{"compound": "carbon on the oxygen site with added hydrogen near the interface of a-Al2O3 on a-InGa3Zn2O8", "system": "1.8 Å into the a-InGa3Zn2O8 from interface 1", "method": "HSE06", "remark": "one site in one model; one charge is only metastable; the glass itself may hold the carrier; the passivant doesn't stay bonded at the defect; includes a wider rearrangement of the stack; an unsure charge correction; this method missed its lab check", "transition level above valence band of amorphous InGa3Zn2O8 (+7/+5) [eV]": 3.61, "transition level above valence band of amorphous InGa3Zn2O8 (+7/-1) [eV]": 3.11}
{"compound": "In replacing Hf near the interface of an amorphous HfO2 layer on amorphous InGa3Zn2O8", "system": "z = 0.4 Å into a-HfO2 (z = 0 at interface 1), bonding neighbors: 6 O", "method": "HISS", "remark": "one site in one model; involves a charge at which the stack's own anions bond to each other; not converged with the cell's size; the same calculation in HSE06 missed its lab check", "transition level above valence band of amorphous InGa3Zn2O8 (+1/-1) [eV]": 2.29}